Simulation summary

compound & space group & case & theory & remark & E$_{surf}$ [J/m2] \\
\hline
TiTa$_3$PbB$_4$ (0 0 1) surface & No. 71 & - & r²SCAN & - & 0.32 \\
CoGeSb & P21/c & (10-1) surface & r²SCAN & - & 1.04 \\
Pb$_2$Pa$_2$O$_7$ (4 1 1) surface & No. 227 & - & r²SCAN & - & 0.85 \\
Ag$_2$CdGeS$_4$ (2 3 0) surface & No. 7 & - & r2SCAN+rVV10 & perhaps lowered by a distortion & 0.47 \\
Mg$_3$Zn$_5$Pt$_4$O$_{16}$ (1 1 0) surface & No. 8 & - & r²SCAN & - & 1.58 \\
PtGa & P213 & (110) surface & r²SCAN & - & 1.31 \\
GaAl$_3$N$_4$ (1 2 0) surface & No. 31 & - & r2SCAN+rVV10 & - & 2.53 \\
TiTaVCo$_3$Sn$_2$Bi (2 1 $\bar{1}$) surface & No. 8 & spin-paired calculation & r²SCAN & may be polar & 2.07 \\
Zr$_2$Hg$_3$ (0 0 1) surface & No. 139 & - & GGA-PBEsol & - & 0.88 \\
Hf$_2$Ta$_4$Rh$_5$Ir$_2$Sb$_7$ (1 0 $\bar{1}$) surface & No. 1 & - & r²SCAN & may be polar & 1.77 \\
Cd$_7$Sb$_2$Te$_4$ (0 0 1) surface & No. 137 & - & r2SCAN+rVV10 & - & 0.44 \\
MoTeO$_6$ (01$\bar{1}$2) surface & No. 148 & - & r²SCAN & - & 0.82 \\
Tc$_2$NiRu (0 1 0) surface & No. 63 & spin-paired calculation & r²SCAN & - & 2.75 \\
Li$_3$Sb(OH)$_6$F$_2$ (10$\bar{1}$1) surface & No. 166 & - & r2SCAN+rVV10 & - & 0.60 \\
Sc$_2$AsS (0 0 1) surface & No. 129 & - & r²SCAN & - & 0.66 \\
CaCuBi (11$\bar{2}$4) surface & No. 194 & - & r2SCAN+rVV10 & - & 0.81 \\
AuCO$_3$ (1 1 0) surface & No. 63 & - & r²SCAN & perhaps lowered by a distortion & 0.08 \\
InHf$_4$N$_3$ (0001) surface & No. 194 & - & r²SCAN & - & 1.87 \\
BeHgSi$_2$As$_4$ (1 0 1) surface & No. 82 & - & r2SCAN+rVV10 & may be polar & 0.96 \\
LiTa3Ru4 & I4/mmm & (314) surface & r²SCAN & - & 2.91 \\
OsAsSe (1 1 $\bar{1}$) surface & No. 14 & - & r2SCAN+rVV10 & - & 1.65 \\
KLiBaSrH$_6$ (1 0 0) surface & No. 216 & - & r²SCAN & perhaps lowered by a distortion & 0.35 \\
SrLaScGeO$_6$ (01$\bar{1}$5) surface & No. 146 & - & r²SCAN & - & 1.25 \\
BaSi$_7$P$_{10}$ (0 0 1) surface & No. 1 & - & r2SCAN+rVV10 & - & 0.96 \\
HoGaO$_3$ (1 0 0) surface & No. 206 & - & r²SCAN & - & 1.43 \\
BaIrSi$_3$ (1 0 2) surface & No. 107 & - & r²SCAN & - & 1.04 \\
Tm2Pt & Pnma & (001) surface & r²SCAN & - & 1.13 \\
Ge$_2$SeS (0001) surface & No. 160 & - & r2SCAN+rVV10 & - & 0.15 \\
In$_3$AsSe$_3$ (1 0 0) surface & No. 8 & - & r2SCAN+rVV10 & may be polar & 0.62 \\
K$_3$HgInS$_4$ (1 0 1) surface & No. 19 & - & r²SCAN & - & 0.21 \\
Na$_2$ZnSiO$_4$ (1 0 1) surface & No. 7 & - & r²SCAN & - & 0.91 \\
Sr$_2$BeMnO$_5$ (0 5 1) surface & No. 74 & - & r²SCAN & - & 0.93 \\